First-principles data

Crystal & Space group & Case & Functional & Surface energy [J/m²] \\
\hline
AgAl2Co(110) surface & P4/mmm, tetragonal & 4.0 Å thin film & DFT-PBEsol & 1.68 \\